Simulation summary

monoclinic AgHgZnInSeS3 (#7)
functional: r2SCAN
calculated band gap: 0.8 eV

pyrite-type PdAs2
functional: r2SCAN
phonon-limited resistivity at 300 K along the most conductive direction (r2SCAN): 24.96 μΩ·cm
r2SCAN electrical resistivity anisotropy ratio (max/min): 1.00
phonon-limited resistivity at 77 K from the Ziman formula (r2SCAN): 3.46 μΩ·cm
temperature coefficient of the phonon-limited resistivity at 300 K in r2SCAN: 0.370 % per K
electron transport lifetime τtr at 300 K (Drude model, r2SCAN): 50.8 fs
unscreened plasma frequency ωp from the r²SCAN functional: 1.96 eV

Sc4N3 (Pm-3m)
functional: r2SCAN
V/N: 13 Å^3/atom

orthorhombic MgHf2N3 (#62)
functional: r2SCAN
enthalpy of formation: -1.8 eV/atom

orthorhombic Sr2Ga2O5 (#46), wavelength: 248, thickness: 2000, diameter: 80, bias: 5, gap: HSE06, bands: semilocal
functional: a photodiode's simulation (drift-diffusion, with HSE06's gap and AMSET on r²SCAN's bands)
photodiode f_3dB: 4.86 GHz
QE at 248 nm: 100 %
bandwidth-efficiency product: 4.86 GHz
photocurrent density at saturation: 595.0 A/cm²

tetragonal Al2CS (#122)
functional: r2SCAN
κph,a (300 K, r2SCAN BTE): 62.20 W/mK
phonon thermal conductivity along b at 300 K from r²SCAN Boltzmann transport calculations: 62.20 W/mK
c-axis lattice thermal conductivity at 300 K from the Boltzmann transport equation with r2SCAN: 69.46 W/mK
mean free path above which phonons carry half of the heat at 300 K (Boltzmann transport, r²SCAN): 129.7 nm
isotropic average of the lattice thermal conductivity tensor at 300 K without isotopic disorder (phonon Boltzmann equation, r2SCAN meta-GGA): 65.80 W/mK
four-phonon (4ph) share of scattering among the phonons responsible for heat transport at 300 K from the Peierls–Boltzmann equation in r2SCAN: 5.3 %

triclinic Cs8Zn3BeTi4O16 (#1)
functional: r2SCAN
D_calc: 4.86 g/cm3
energy relative to competing phases: 20 meV atom⁻¹
cohesive energy: 4.87 eV/atom

monoclinic K2Mn3Fe2O10 (#12), temperature: 300
functional: r²SCAN+U
remark: without scattering by spins
phonon thermal conductivity κph in the direction where it is highest, from the Boltzmann equation with r2SCAN+U at 300 K: 10.73 W/mK
average lattice thermal conductivity of the isotopically pure crystal at 300 K (BTE, r2SCAN+U): 7.29 W/mK
lattice thermal conductivity along the a axis at 300 K from the Boltzmann transport equation with r2SCAN+U: 10.73 W/mK
lattice thermal conductivity along the b axis at 300 K (BTE, r2SCAN+U): 8.89 W/mK
phonon thermal conductivity in the c direction at 300 K from the BTE with r2SCAN+U force constants: 2.75 W/mK